Computed values

rev-vdW-DF2 run on elementary step AlH2F* + * → AlHF* + H* on Ni2Al3(10-11) with Al termination finished: Al-H distance in the transition state (breaking bond) = 3.22 Å, magnitude of the transition state's imaginary frequency (rigid slab) = 60 cm-1, net Bader charge on the adsorbate in the transition state = -1.43 e, zero-point correction to the forward barrier = -0.04 eV